Simulation summary

Task: estimate the PBEsol on rescaled r²SCAN geometries result for N trapped at a vacancy of Ti in Ti2AlC (P6_3/mmc) (2 Al and 2 Ti around N, after a single Al atom has migrated from its regular site to one normally occupied by Ti) (remark: not checked against measurements; the lone vacancy reconstructs, with one Al atom moved from its own site to a site of Ti).
Answer: binding energy of interstitial N to the vacancy (positive if they attract, without zero-point energy) 0.14 eV and binding energy of interstitial N to the vacancy (positive if they attract, with zero-point energy from r2SCAN) 0.16 eV

Q: What does r²SCAN+rVV10 on rescaled r²SCAN geometries give for N trapped at a vacancy in gold (Fm-3m) (N adjacent to 3 Au) (remark: not checked against measurements)?
A: The binding energy of interstitial N to the vacancy (positive if they attract, without zero-point energy) is 0.19 eV and the binding energy of interstitial N to the vacancy (positive if they attract, with zero-point energy from r2SCAN) is 0.21 eV.

Task: estimate the DFT (r2SCAN) result for N trapped at a vacancy of Si in cobalt monosilicide (P2_13) (N adjacent to 3 Co) (remark: not checked against measurements).
Answer: binding energy of interstitial N to the vacancy (positive if they attract, without zero-point energy) 1.71 eV and binding energy of interstitial N to the vacancy (positive if they attract, with zero-point energy) 1.75 eV

Q: What does r²SCAN+rVV10 on rescaled r²SCAN geometries give for N trapped at a vacancy in silver (Fm-3m) (N adjacent to 5 Ag) (remark: not checked against measurements; a site further from the vacancy may bind it more)?
A: The binding energy of interstitial N to the vacancy (positive if they attract, without zero-point energy) is 0.11 eV and the binding energy of interstitial N to the vacancy (positive if they attract, with zero-point energy from r2SCAN) is 0.12 eV.

Q: What does PBEsol on rescaled r²SCAN geometries give for N trapped at a vacancy in osmium (P6_3/mmc) (N adjacent to 3 Os) (remark: not checked against measurements)?
A: The binding energy of interstitial N to the vacancy (positive if they attract, without zero-point energy) is 2.30 eV and the binding energy of interstitial N to the vacancy (positive if they attract, with zero-point energy from r2SCAN) is 2.35 eV.